crystal, symmetry, theory, remark, result
MgMnNi4Au2N2, "I4/mmm, #139", r²SCAN+rVV10, not the ground state, density of states within about 0.2 eV of the Fermi energy 0.470 states/eV per atom; near-EF spin polarization -3.95 %; maximum spin magnetic moment on a single atom 3.202 Bohr magnetons
Ag2AuAsSe4, "I-4, #82", rev-vdW-DF2, -, density of states within about 0.2 eV of the Fermi energy 0.142 states/eV per atom